Calculations on paraelectric LiNbO3 (R-3c) (-3% biaxial strain in the (0001) plane) with WC yield a ΔE vs. the undeformed cell of 17.77 meV atom⁻¹ and a mean biaxial stress (tension positive) of -9.316 GPa. With DFT (PBE), we obtain for orthorhombic LuCoAl (Amm2, No. 38) an average volume per atom of 17 Å^3/atom.